DFT results

[HSE06] interstitial H atom close to the interface between SiO2 and 4H-SiC(1-100), depth of 5.6 Å in amorphous SiO2 from interface 2, 1 O neighbor(s) in charge state +1, 1 Si neighbor(s) in charge state -1 (remark: one site in one model; a metastable level; the H stays a proton, with its electrons on the stack's own atoms; this method missed its lab check): defect level (+1/0) above E_V of 4H-SiC = 2.78 eV, +1/0 charge-transition level with respect to the 4H-SiC CBM, positive below it = 0.35 eV, ε(+1/0) − E_VBM, a-SiO2 = 5.13 eV, (+1/0) charge transition level below the CBM of amorphous SiO2 = 2.35 eV, defect level (0/-1) above E_V of 4H-SiC = 1.64 eV, 0/-1 charge-transition level with respect to the 4H-SiC CBM, positive below it = 1.49 eV